formula & symmetry & case & method & result \\
\hline
Al2DySmO6 & Pmn2_1 & - & DFT (r2SCAN) & ΔHf -3.6 eV atom⁻¹ \\
Ti2HfN3 & P-3m1 & (10-13) surface plane & DFT (r2SCAN) & E_surf 1.9 J/m² \\